DFT results

We ran rev-vdW-DF2 on SiBrI$_3$* ⟶ SiBrI$_2$* + I* on the Si-terminated ZrSi$_2$(021) surface (c < a < b) (remark: not checked against measurements; an adsorbed state has a lower form, perhaps behind a barrier) and found that its surface reaction energy ΔE, each adsorbate in its own cell is -1.75 eV. When C-H bond scission in adsorbed CH to give C* + H* on Al/Ru-terminated RuAl(110) is calculated with RPBE//rev-vdW-DF2 (remark: not checked against measurements), the surface reaction energy ΔE, each adsorbate in its own cell is 0.03 eV. We ran rev-vdW-DF2 on the reaction AlBr* + H* → Al* + HBr* on Al-terminated D023-ZrAl3(110) (remark: this method puts whole depositions too far uphill) and found that its surface reaction energy ΔE, each adsorbate in its own cell is 1.53 eV. We ran rev-vdW-DF2//r2SCAN+rVV10 on the etch step *Ni + *F → NiF(g) (the Ni is an adatom, and takes F from the terrace) on Ni(111) bearing 1.2 terrace F per nm² (0.83 nm² slab cell) (remark: not checked against measurements; the open-shell product is less sure) and found that its ΔE$_r$ for forming the separated products is 3.00 eV and its desorption energy of the volatile product is 3.16 eV. We ran r2SCAN+rVV10 on the etch step *RuF3 + *F → RuF4(g) (the Ru is an adatom, and takes F from the terrace) on Ru(10-10) with 1.1 F per nm² on its terrace (0.92 nm² cell) (remark: not checked against measurements; r2SCAN+rVV10's magnetism here may be an artefact; the initial surface has a lower form; the open-shell product is less sure) and found that its ΔE$_r$ for forming the separated products is 5.21 eV. When Co(tmeda)Cl$_2$* + Si* -> Co(tmeda)Cl* + SiCl* on the (0001) surface of cobalt (tmeda: tetramethylethylenediamine) is calculated with rev-vdW-DF2 (remark: this method puts whole depositions too far uphill; a bond is so stretched that an adsorbate may be little more than its pieces; a pose with a barely broken bond is lower), the surface reaction energy ΔE, each adsorbate in its own cell is 0.04 eV. We ran rev-vdW-DF2 on H loss from CH$_3$CH$_2$CH$_2$CH$_2$* to give CH$_3$CH$_2$CH$_2$CH* and H* on the Si-terminated (210) facet of HfSi (axis convention b < c < a) (remark: not checked against measurements) and found that its surface reaction energy ΔE, each adsorbate in its own cell is -0.33 eV. When the ligand transfer F* + BCl3 → Cl* + BFCl2, which hands Cl to a top Al atom (originally bonded to 5 F; already with 1 Cl in place of as many F) on α-AlF$_3$(01-12) at the pentacoordinated surface site (1.92 nm² slab cell) is calculated with ωB97M-V//r2SCAN+rVV10 (remark: not checked against measurements; other bonds change too; the ligand ends on another atom), the energy of the separated products relative to the separated reactants is -0.31 eV.